At the HISS level, the (001) surface of Sc2Te3 (Fddd) (12.2 Å film) shows an electron affinity of 4.0 eV. According to mBEEF, a two-dimensional crystal of TeAsCl (P63mc) (2-layer-thick film) (remark: doubtful) has an electron affinity of 7.1 eV. At the GGA-PBEsol level, the BNbO4 (110) surface (F-43m) (13.4 Å thin film) shows an electron affinity of 4.8 eV. According to optPBE-vdW, the Zn4HgS3Te2 (010) surface (Cm) (6.1 Å thin film) has an electron affinity of 4.1 eV. At the HSE level, the (100) surface of Ta2AlO6 (P42/mnm) (9.3 Å film) shows an electron affinity of 3.6 eV. According to HSEsol, V_O^{×} (next to 2 Pt and 1 Sn) in a sheet of PtSnO4 (cell size N_atoms = 36) (remark: doubtful) has an electron affinity of 5.7 eV. At the vdW-DF3-opt2 level, the 3R-CuScO2 (11-20) surface (9.6 Å thin film) shows an electron affinity of 2.4 eV. According to HLE16, the Ga3In2As3Sb2 (100) surface (Imm2) (4.2 Å thin film) has an electron affinity of 4.5 eV.